Compound  Symmetry  Theory  Result
tetragonal Ac2NiO4  I4/mmm, #139  r2SCAN linear response, Monte Carlo  AFM transition temperature T_N from linear-response Jij 234 K
cubic MgCdFe4O8  F-43m, #216  r2SCAN+U  average volume per atom 11.4 Å³/atom
rhombohedral NaDyS2  R-3m, #166  rev-vdW-DF2  average volume per atom 22.3 Å³/atom
Mn3Fe2Se6  C2  r2SCAN  average volume per atom 24.6 Å³/atom
rhombohedral Ba3Cd2O3S2  R3m, #160  HSE06  computed band gap 3.19 eV
U2Ni3B  P63/mmc  r2SCAN  computed band gap 0.00 eV
K2NiCoF6  P4/mmm  r2SCAN+U  average volume per atom 13.1 Å³/atom
GaAlP2  I-42d  PBE  average volume per atom 20.9 Å³/atom